Calculated properties

| crystal | space group | case | method | remark | result | experiment |
|---|---|---|---|---|---|---|
| chalcopyrite AgAlTe₂ | - | - | evGW@r2SCAN | - | theoretical widest gap near the Fermi level 2.216 eV; theoretical gap between filled and empty levels 2.216 eV | band gap = 2.27 eV (chalcopyrite, 300 K) |
| FeAlSi | I4mm | neutral vacant Fe site, 27-atom host supercell, chemical potentials taken from the elemental phases | DFT (LDA) | doubtful: it includes the strain energy of another functional's geometry | formation energy 2.2 eV | - |
| ZrTi₃Se₈ | - | neutral Zr-on-Ti antisite defect in a sheet, 36-atom supercell | DFT (LDA) | doubtful: the k-points may have missed a band edge, or a crossing of bands | theoretical gap between filled and empty levels 0.077 eV | - |
| TiTa₅W₆(001) surface | Immm | 6.8-Å-thick slab | DFT (r2SCAN) | - | theoretical band gap 0.0 eV | - |
| Na₂Li₂HfO₄ | C2/m | neutral vacant Na site, 27-atom host supercell, chemical potentials taken from the elemental phases | DFT (LDA) | doubtful: it includes the strain energy of another functional's geometry | formation energy 4.1 eV | - |
| CuBiSF₂(100) surface | Cmcm | 5.8-Å-thick slab | HSEsol | - | theoretical smallest direct gap 3.381 eV | - |
| Zr3RhGa5 | P-62m | - | DFT (r2SCAN) | - | density of states within about 0.2 eV of the Fermi level 0.354 states/eV per atom | - |
| Ga₂Si₂O₇ | P2₁/c | Pb atom occupying a Ga lattice site, substitution level 1/8 | SOGGA | doubtful: it includes the strain energy of another functional's geometry | substitution energy 3.4 eV | - |
| CdZn₂S₂Se(101̄0) surface | P6₃mc | 3.4-Å-thick slab | SevenNet-l3i5 (machine-learned potential) | - | surface energy 0.2 J/m² | - |
| TiTaNb₂C₃ | R3m | - | DFT (PBEsol) | - | density of states within about 0.2 eV of the Fermi level 0.522 states/eV per atom; shear modulus (Hill average) 107.7 GPa; Young's modulus (Hill average) 283.8 GPa; elastic constant C11 442.1 GPa; elastic constant C12 123.3 GPa; elastic constant C13 190.1 GPa | - |
| TiTa₄NbC₆ | P3m1 | neutral vacant C site (site 1 of 6), 48-atom supercell | hybrid DFT (HSE06) | - | density of states within about 0.4 eV of the Fermi level 0.258 states/eV per atom | - |
| Hf₃AlN | Cmcm | Bi atom occupying a Hf lattice site (15-fold site), substitution level 1/18 | r2SCAN+SOC | - | density of states within about 0.4 eV of the Fermi level 0.470 states/eV per atom | - |
| CdZn₇Te₈ | Cm | In atom occupying a Zn lattice site (site 6 of 7), substitution level 1/21 | DFT (LDA) | doubtful: it includes the strain energy of another functional's geometry | substitution energy 1.1 eV | - |
| CdAl4As4S | R3m | Ge substituting for Al (site 3 of 4), 1 in 16 | MS-B86bl | doubtful: it includes the strain energy of another functional's geometry | substitution energy 1.8 eV | - |
| CsMnBr3 | P63/mmc | - | DFT (LDA) | not the ground state | theoretical band gap 0.8 eV | - |
| Au₆Cu₇(101̄1) surface | R3̄m | 12.6-Å-thick slab | DFT (LDA) | - | work function 5.0 eV | - |